SnBe2O4 (space group R-3) / HSE06 / computed band gap 4.33 eV
MnBi7GdGe7Te20 (space group Cm), (101) slab / r2SCAN+rVV10 / surface energy γ 0.38 J/m²
CuLuO2 (space group R-3m) / HSE06's gap, shifted by Allen-Heine-Cardona theory (r2SCAN) and a learned potential's expansion (of a structure that only it relaxed) / renormalized bandgap at 300 K with phonons from r²SCAN 3.37 eV
Hf4Bi4Ba3K5O24 (space group P-43m), V_O× / r2SCAN / total magnetic moment difference (cell with one vacancy minus perfect cell) 0.00 Bohr magnetons
TaZr5C6 (space group C2/m), (10-1) slab / BEEF-vdW, on RPBE's structures / BEEF-vdW oxygen adsorption energy E_ads -0.25 eV
FeNiSi4 (space group P4/mmm), (101) surface, slab: large / r2SCAN / hydrogen adsorption energy calculated with the r²SCAN functional -0.59 eV / sulfur adsorption energy calculated with the r²SCAN functional -1.15 eV / difference in adsorption energies (H minus S) at the r²SCAN level 0.57 eV
NiGe2O6 (space group Pnma) / r2SCAN / ρ 5.96 g/cm^3 / E_hull (compound itself excluded from the hull) 25 meV per atom / cohesive energy 4.76 eV/atom
Ti3CuS6 (space group P-31m) / r2SCAN / volume 17.6 Å^3/atom
Zr2AgH3 (space group P4/nmm) / r2SCAN / ρ 6.99 g/cm^3 / E_hull (compound itself excluded from the hull) 30 meV per atom / cohesive energy 4.01 eV/atom / total density of states (TDOS) at E_F 0.33 per eV per atom
AlZn2NaO4 (space group Pmn21) / r2SCAN / ΔE_f -2.21 eV/atom
BeSi4O9 (space group C2), face: (0 0 1), atoms: as cut / a search for surface states (r2SCAN) / computed combined extension of occupied and unoccupied surface states into the gap 6.32 eV / computed extent of occupied surface states into the band gap 2.19 eV / computed extent of unoccupied surface states into the band gap 4.13 eV
Hf3KO2N2 (space group R-3m) / r2SCAN+rVV10 / ΔE_f -2.34 eV/atom
Al2Ga3Zn4CsTe3Se9 (space group P1) / r2SCAN+rVV10 / ΔE_f -0.84 eV/atom
Fe3V17Sb16 (space group P2) / r2SCAN / computed band gap 0.00 eV
SnGa2CdN4 (space group I-4) / r2SCAN / ΔE_f -0.22 eV/atom
Au4Pt5Pd3 (space group P4/mmm) / r2SCAN / ρ 18.11 g/cm^3 / E_hull (compound itself excluded from the hull) 28 meV per atom / cohesive energy 4.54 eV/atom / total density of states (TDOS) at E_F 0.91 per eV per atom
Cr11Fe2Al (space group P4/mmm) / r2SCAN (remark: the magnetic order is undecided) / largest site-resolved magnetic moment 2.53 Bohr magnetons / magnetic polarization J 0.14 T / unsigned degree of spin polarisation at E_F 64 %
Y7TiGeW7O32 (space group P1) / r2SCAN+U / ρ 7.03 g/cm^3 / E_hull (compound itself excluded from the hull) 87 meV per atom
RhInLi2F8 (space group P21212) / r2SCAN / net magnetic moment μ 0.00 μB/atom
NbRuCa2O6 (space group P21/c) / r2SCAN / largest site-resolved magnetic moment 0.63 Bohr magnetons / magnetic polarization J 0.10 T / energy change from FM to the most stable non-FM ordering 13 meV per magnetic atom
CuNO3 (space group R-3c), (10-17) slab / r2SCAN+U+rVV10 / surface energy γ 0.39 J/m²
dolomite-type SrSnB2O6 / r2SCAN / weighted surface energy γ̄ (Wulff shape) 0.88 J/m² / area fraction of the dominant facet family in the Wulff shape 44 % / flatness of the crystal's equilibrium form 1.06 / degree of elongation of the equilibrium particle shape 1 / equilibrium crystal shape (ECS) sphericity Ψ 0.91 / formation energy of a 5-nanometer particle -2.538 eV/atom
CsAcTh2Te4 (space group R-3m) / r2SCAN / ΔE_f -1.43 eV/atom
YNaS4 (space group P4/nbm) / HSE06 / computed band gap 1.89 eV